Q: What does DFT-r2SCAN give for the Se$_\text{V}$ defect in zircon-type scandium vanadate (space group I4$_{1}$/amd) (sublattice concentration 1/6)?
A: The substitutional energy is 8.39 eV.

Task: estimate the DFT-HSE06 result for the C$_\text{N}$ defect (next to 3 W and 3 Y) in YWN$_{2}$ (space group Pnma) (sublattice concentration 1/16).
Answer: substitutional energy 1.88 eV

Q: What does DFT-PBEsol give for Fe substituting for Pt in Ti3Rh2Pt2 (space group C2/m) (1 in 8)?
A: The substitutional energy is 1.54 eV.

Task: estimate the r2SCAN+SOC result for the Sb$_\text{Nb}$ defect (site 3 of 3) in HfNb$_{3}$CN$_{2}$ (space group C2) (sublattice concentration 1/15) (remark: doubtful: it includes the strain energy of another functional's geometry).
Answer: substitutional energy 4.81 eV

Task: estimate the HSE06+D3(BJ) result for Br substituting for Cl (3-fold site) in NaAgCl6 (space group P-1) (1 in 24).
Answer: substitutional energy 0.11 eV

Q: What does DFT-HSE06 give for H substituting for O (2-fold site) in Rb3NaW2O8 (space group P-3m1) (1 in 16) (remark: doubtful: it includes the strain energy of another functional's geometry)?
A: The substitutional energy is 4.93 eV.

Task: estimate the DFT-HSE06 result for the Cu$_\text{Mg}$ defect in magnesium tantalate (MgTa$_{2}$O$_{6}$) (space group P4$_{2}$/mnm) (sublattice concentration 1/4) (remark: doubtful: it includes the strain energy of another functional's geometry).
Answer: substitutional energy 4.92 eV

Q: What does DFT-PBEsol give for the Pb$_\text{Mg}$ defect in MgAg$_{2}$Zn (space group Fm-3m) (sublattice concentration 1/8)?
A: The substitutional energy is 1.44 eV.

Task: estimate the DFT-r2SCAN result for the B$_\text{Ga}$ defect in In$_{3}$GaAs$_{4}$ (space group Amm2) (sublattice concentration 1/4).
Answer: substitutional energy 2.18 eV

Q: What does DFT-PBEsol give for the Br$_\text{Te}$ defect in Pb$_{3}$S$_{2}$Te (space group P-1) (sublattice concentration 1/4)?
A: The substitutional energy is -0.54 eV.

Q: What does BEEF-vdW give for the In$_\text{Ni}$ defect in nickel disilicide (NiSi$_{2}$) (space group Fm-3m) (sublattice concentration 1/16)?
A: The substitutional energy is 4.58 eV.

Q: What does r2SCAN+D3(BJ)-ATM give for the Al$_\text{Zn}$ defect in Rb$_{2}$ZnAsH (space group P2$_{1}$/m) (sublattice concentration 1/6)?
A: The substitutional energy is 0.54 eV.